crystal; space group; case; method; result
Sc₃InO; Imma; -; DFT (r2SCAN); ρ × λ (worst axis) 47.1 ×10⁻¹⁶ Ω m²
Sr4ZnSi3; Pmm2; -; DFT (r2SCAN); "nearest-neighbour bond length d(Zn–Si) 2.51 Å; nearest-neighbour spacing d(Si–Si) 2.53 Å; nearest-neighbour bond length d(Sr–Zn) 3.26 Å; nearest-neighbour bond length d(Sr–Si) 3.27 Å"
CeEuCr₂O₆; Imm2; -; hybrid DFT (HSE06); calculated band gap Eg 0.30 eV
Ca₂Pt₄GeSb₃; P4̄m2; 121Sb Mössbauer spectrum; DFT (r2SCAN); average isomer shift relative to InSb 1.61 mm/s
Nb₄CoGe; P4/mcc; -; DFT (r2SCAN); density of states at the Fermi energy 0.81 per eV per atom
La₂Rh₂Ag; Immm; -; DFT (r2SCAN); "ratio of absorption cross-section to particle volume for a small sphere suspended in water at wavelengths of 400 to 700 nm 13 μm²/μm³; ratio of absorption cross-section to particle volume for a small sphere suspended in water at wavelengths of 700 to 1350 nm 5.3 μm²/μm³"
ZnNi₄O₅; C2/m; -; r2SCAN+U; "E_above_hull 25 meV per atom; ρ 6.81 g/cm3"
Cs₂MnSnSe₄; Fddd; -; r2SCAN+rVV10; magnitude of the spin contribution to the manganese magnetic moment in the presence of SOC 4.28 μB
BaCuF₄; I4/mcm; -; r2SCAN+U; calculated lowest direct bandgap 3.69 eV
BaMn₂C₂; I4/mmm; -; DFT (r2SCAN); "logarithmic volume derivative of the magnetic moment 0.87; inverse volume compressibility 87.1 GPa"
KAsF6; R-3; -; DFT (r2SCAN); "C11 39.7 GPa; C12 13.4 GPa; C13 9.5 GPa; C33 44.5 GPa; C44 8.7 GPa; C14 3.1 GPa"
TaOBr₃; C2/m; -; r2SCAN+rVV10; "hole eff. mass (b direction) 0.67 m_e; m*h (12° off [101]) 9.7 m_e; m*h (3° off [101̄]) 14 m_e"